Mg2IrCuO6 [R3], Cd substituting for Cu, 1 in 4 by vdW-DF3-opt2 (remark: doubtful: it includes the strain energy of another functional's geometry) → substitution energy E_sub -0.4 eV